DFT results

[r²SCAN+rVV10] RbK2Ag3P2 in #166, (0001) surface plane (remark: may be polar): E_surf = 0.6 J/m2
[r²SCAN] Zr2Co2In in #127, (210) surface plane: E_surf = 1.9 J/m2